HSE06 hybrid DFT predicts that Nb5Al3 in I4/mcm has a calculated VBM–CBM gap of 0.00 eV.
HSE06+D3(BJ) predicts that P$_\text{S}$ (site 1 of 2) in GaHS in #1 (sublattice concentration 1/8) has a calculated maximum gap around the Fermi energy of 1.713 eV, a calculated ε(lowest unoccupied) − ε(highest occupied) of 0.666 eV, a total magnetic moment per cell of 1 Bohr magnetons and a highest spin moment of any atom of 0.263 Bohr magnetons.